{"compound": "NaBH₄", "space_group": "F4̄3m", "method": "r2SCAN meta-GGA", "theoretical band gap [eV]": 7.14}